DFT results

According to LAK ΔSCF on r2SCAN geometries, the metal atom (of those within 4 Å) whose 1s level changes most at interstitial H (charge +1) in amorphous 3:1:2 indium-gallium-zinc oxide (remark: not checked against measurements; a learned potential made the glass; without the cell's charged background, about 0.2 eV higher per unit of positive charge; some sites include a lasting rearrangement of the glass) has a mean Zn 2p core-level binding-energy shift over 11 Zn sites (relative to the Zn mean in the defect-free film) of 0.14 eV, a minimum Zn 2p core-level binding-energy shift over 11 Zn sites (relative to the Zn mean in the defect-free film) of -0.53 eV, a Zn 2p chemical shift with respect to the average Zn 2p binding energy in the defect-free film, highest of 11 sites where that atom is zinc of 0.53 eV, an average Zn 2p binding energy shift of the 7 Zn atoms coordinated by 4 O, with respect to the Zn average in the defect-free film of 0.16 eV and an average Zn 2p binding energy shift of the 4 Zn atoms coordinated by 5 O, with respect to the Zn average in the defect-free film of 0.10 eV.

According to LAK ΔSCF on r2SCAN geometries, a Zn atom (neighbours O at 1.93, 1.99, 2.15 and 2.38 Å; H at 1.68 Å; nearest metal Zn at 2.62 Å; 1.68 Å from the defect) at an O vacancy holding two H (charge 0; as two H on metals; the missing O was bonded to 2 In and 2 Zn; nearest metals In at 2.1 Å, Zn at 2.2 Å, Zn at 2.4 Å, In at 2.8 Å and Zn at 3.0 Å) in amorphous In-Zn oxide (In:Zn = 1:2) (remark: not checked against measurements; a learned potential made the glass; includes a lasting rearrangement of the glass) has a ΔBE(Zn 2p) relative to the Zn mean in the defect-free film of 0.20 eV.